First-principles data

A B_Si-Mg_Si pair in low quartz (SiO₂) (minimum-energy configuration at every charge state) was studied in DD-r2SCAN (remark: not checked against measurements), where its acceptor ionization energy (0/-) equals 5.00 eV, its pressure derivative of the (0/-1) level position above the valence-band maximum equals 115 meV/GPa and its pressure derivative of the (0/-1) level depth below the conduction-band minimum equals 14 meV/GPa.
Vanadium (V, which isn't a vacancy) on Y's site in rhombohedral YOF (R-3m) was studied in HSE, where its distance between V and its nearest neighbor O in the +2 charge state equals 1.69 Å, its displacement of V from the lattice site in charge state +2 equals 0.72 Å, its distance between V and its nearest neighbor O in the +1 charge state equals 1.76 Å, its displacement of V from the lattice site in charge state +1 equals 0.58 Å, its distance between V and its nearest neighbor O in the 0 charge state equals 1.95 Å and its displacement of V from the lattice site in charge state 0 equals 0.34 Å.
Within HSE06 on r2SCAN geometries, an O atom (bonded to 4 Zn; 2.82 Å from the defect) (the lower in coupling of 2 such) at interstitial H (charge -1; as H on metal; nearest metals Zn at 1.8 Å, In at 2.0 Å, Zn at 2.8 Å, Zn at 3.0 Å and In at 3.0 Å) in amorphous In-Zn-O with In:Zn = 1:2 (remark: such values missed their lab check; a learned potential made the glass; usually not the lowest form at this charge) is found to have a ¹⁷O quadrupolar coupling constant C_Q of -2.76 MHz.
Within optB86b-vdW on r2SCAN geometries, the point defect W_Pt in Al₂Pt (Fm3̄m) (remark: not checked against measurements) is found to have a solution energy of W relative to bulk W and bulk Pt of 4.82 eV.
An O atom (bonded to 2 In and 1 Ga; 2.64 Å from the defect) at interstitial H (charge -1; as H on metal; nearest metals Ga at 1.6 Å, In at 2.9 Å, In at 3.1 Å, Zn at 3.2 Å and In at 3.3 Å) in amorphous 10:1:1 indium-gallium-zinc oxide was studied in LAK on r2SCAN geometries (remark: such values missed their lab check; a learned potential made the glass; the structure isn't a minimum in HSE06; usually not the lowest form at this charge), where its ¹⁷O quadrupolar coupling constant C_Q equals 2.88 MHz.
Within HSE06-D3(BJ)//r2SCAN+rVV10, the ligand transfer O* + COCl2 → O-COCl* + Cl*, which hands Cl to a top Al atom (originally bonded to 3 O) on bare amorphous Al2O3 (1.11 nm² cell) (remark: not checked against measurements; a higher saddle may lie on the way; one patch of a glass that a learned potential made; the ligand ends on another atom; the saddle covers only a later part of the step; the saddle covers only part of the step) is found to have a reverse activation energy of 1.17 eV.
Within r2SCAN+rVV10 on rescaled rev-vdW-DF2 geometries, substitutional F at a top-layer Al site of the Al-terminated NiAl(100) surface (remark: the same calculation in rev-vdW-DF2 missed its lab check on pure metals; the clean slab may be magnetic; metastable, as the impurity lies over 1 eV lower away from the site) is found to have a F-for-Al substitutional energy with μ(F) = E(HF, gas) − ½E(H₂, gas) and μ(Al) = E(solid Al) per atom of 1.87 eV.
CH₃CHCH₂(a) → CH₂CHCH₂(a) + H(a) on TiN(100)-N/Ti was studied in RPBE//rev-vdW-DF2 (remark: not checked against measurements), where its reaction energy with each species adsorbed separately equals 0.51 eV.